Relaxed structures from a DFT study of the aqueous half-reaction [GeCl3(OH)2]⁻ + 2 H⁺ + 2 e⁻ ⇌ [GeCl3]⁻ + 2 H2O

They can include metastable forms and fragments. Learned potentials proposed many of the starting structures.

A dissolved species (3 Cl and 1 Ge atoms, charge -1, singlet), relaxed in B3LYP-D4 in a continuum of water:
4
pbc="F F F"
Ge -0.027 0.834 -0.335
Cl -1.7 0.086 1.155
Cl -0.089 -1.038 -1.774
Cl 1.816 0.118 0.954

A dissolved species with 12 outer waters (3 Cl, 1 Ge, 24 H and 12 O atoms, charge -1, singlet), relaxed in B3LYP-D4 in a continuum of water:
40
pbc="F F F"
Ge 1.212 4.01 -2.342
Cl -0.078 3.786 -0.337
Cl 0.323 2.094 -3.396
Cl 3.15 2.953 -1.517
O -1.519 -5.156 0.548
H -0.837 -4.446 0.449
H -2.331 -4.769 0.189
O 2.57 -0.26 -0.943
H 2.739 0.636 -1.284
H 2.638 -0.171 0.045
O -2.829 2.985 -3.235
H -2.83 3.898 -2.905
H -1.883 2.745 -3.284
O 2.739 -0.048 1.756
H 2.129 -0.732 2.112
H 2.269 0.797 1.948
O 0.439 -3.244 0.325
H 0.527 -2.79 1.195
H 0.179 -2.514 -0.297
O 0.708 -1.764 2.647
H 0.023 -1.05 2.652
H 0.68 -2.167 3.528
O 1.158 2.171 2.324
H 0.358 1.609 2.449
H 0.966 2.685 1.52
O -3.905 1.241 -1.397
H -3.59 1.906 -2.058
H -4.547 1.715 -0.847
O -1.519 0.829 -0.162
H -1.056 1.671 -0.332
H -2.421 0.953 -0.557
O -0.009 -1.168 -1.372
H 0.903 -0.802 -1.279
H -0.585 -0.479 -0.969
O 3.043 -3.111 -0.794
H 2.168 -3.255 -0.369
H 3.041 -2.155 -0.989
O -0.977 0.378 2.446
H -1.298 0.512 1.516
H -1.747 0.51 3.019
